DFT results

Crystal, Case, Functional, Remark, Result
MoO2F2* → MoO2F* + F* on Mo(110) precovered with 10.7 F/nm², 1.12 nm² of surface per periodic cell, optB88-vdW//rev-vdW-DF2, "the same calculation in rev-vdW-DF2 missed its lab check on clean surfaces' barriers; the layer rearranges into a higher form than its reference, and a lower one may exist; the layer has a lower arrangement that the search missed; the saddle has no imaginary mode on a rigid slab; an earlier saddle may be higher", activation energy from the adsorbed reactant 0.13 eV
the reaction CH2CH(CH2)O* → CH2CHCH2* + O* on Rh(100), -, RPBE//rev-vdW-DF2, -, activation energy from the adsorbed reactant 0.59 eV
Ru(C2H5)Cp(CO)2_ads → Ru(CH3CH)Cp(CO)2_ads + H_ads on Ru(0001) precovered with 7.5 nm⁻² CO, 1.59 nm² of surface per periodic cell, optB88-vdW//rev-vdW-DF2, the same calculation in rev-vdW-DF2 missed its lab check on clean surfaces' barriers, "activation energy from the adsorbed reactant 0.48 eV; ETS relative to the gas-phase reactant -1.81 eV; change in transition-state energy from the clean surface, with both energies relative to the gas 0.49 eV"
IrF6(ads) → IrF5(ads) + F(ads) on Ir(211) at an O precoverage of 7.3 nm⁻², 1.09 nm² of surface per periodic cell, r²SCAN+rVV10//rev-vdW-DF2, "the same calculation in rev-vdW-DF2 missed its lab check on clean surfaces' barriers; the layer rearranges into a higher form than its reference, and a lower one may exist", activation energy from the adsorbed reactant 0.96 eV
dissociation of Al(CH3CH(CH2)CH3)2(Me-amd)* into Al(CH3CH(CH2)CH3)2* and Me-amd* on Al/Ru-terminated RuAl(110), "Me-amd: N,N'-dimethylacetamidinate", rev-vdW-DF2, this method missed its lab check, activation energy from the adsorbed reactant 0.49 eV; ETS relative to the gas-phase reactant -2.15 eV